First-principles data

Compound; System; Theory; Quadrupole coupling eQVzz/h of ⁴⁷Ti [MHz]; Net spin on the atom (in its Voronoi cell) [electrons]
anatase titanium(IV) oxide; Ge-on-Ti substitution, charge +1, spin 1/2, about Cs symmetry, nucleus: Ti with 6 O at 1.87 to 2.30 Å, 2.3 Å from the atom with the most spin; r2SCAN on HSE06 geometries; 26.0; -0.011